Simulation summary

Calculations on HfZn2Ga (F222) with PBEsol (remark: doubtful: the cell and its end members may not have kept one structure) yield an energy of mixing from HfGa3 and HfZn3 in the I4/mmm structure of 84.41 meV/atom.